First-principles data

tin(II) oxide, V_Sn^0 in a sheet, supercell of 36 atoms / PBE+D3 (remark: doubtful) / work function 5.10 eV
BST 50/50 (space group P4/mmm, No. 123) / DFT-PBE / volume 12.7 Å³/atom
CuNbO3 (space group C2/m, No. 12), (100) surface plane, 7.6 Å thick layer / MACE-MPA-0 (machine-learned potential) / surface energy 0.48 J/m2
Ge3Si5C5Sn3 (space group Pm) / DFT-r2SCAN / density of states within about 0.4 eV of the Fermi level 0.118 states/eV per atom